DFT results

We ran HSE06 ΔSCF on r²SCAN+rVV10 geometries on a surface Al atom (bonded to 3 N, and to N of the adsorbate; 1.8 Å below the adsorbate-free surface's top heavy atom) beside intact adsorbed NH3 on AlN(0001) with 3/4 ML of F (1 ML = one per top-layer Al atom) (adsorption density 1.00 nm⁻²) (remark: its lab check passed, but had no case like this; the slab has an unscreened polarization field; the slab's own field lowers the top's lines by roughly 0.55 eV against the substrate's; a bond of the surface opens) and found that its binding energy offset of the aluminum 2p3/2 photoemission peak from the substrate's own peak is 0.03 eV.

When a surface Al atom (bonded to 5 O; 1.5 Å below the adsorbate-free surface's top heavy atom) beside intact adsorbed dicobalt hexacarbonyl tert-butylacetylene on clean α-Al₂O₃(0001) surface (adsorption density 0.73 nm⁻²) is calculated with HSE06 ΔSCF on r²SCAN+rVV10 geometries (remark: its lab check passed, but had no case like this; a bond of the surface opens), the binding energy offset of the aluminum 2p3/2 photoemission peak from the substrate's own peak is 0.10 eV.

When an Al atom (in AlCl2; bonded to 2 Cl, and to Cl of the surface) of reacted AlMeCl2 (split into AlCl3 (with Cl from the slab, with no bond to the surface) and CH3 (on Si)) on Si(100)-(2×1), with one Cl on each dimer atom (coverage 0.85 per nm²) is calculated with r²SCAN ΔSCF on r²SCAN+rVV10 geometries (remark: not checked against measurements; other products may be lower), the core-level Al 2p3/2 binding-energy shift (relative to Al bonded to C and 2 Cl in gaseous AlMeCl2) is -0.45 eV, the initial-state part of the Al 2p3/2 shift (relative to Al bonded to C and 2 Cl in gaseous AlMeCl2) is 0.96 eV and the final-state (screening) part of the Al 2p3/2 shift (relative to Al bonded to C and 2 Cl in gaseous AlMeCl2) is -1.41 eV.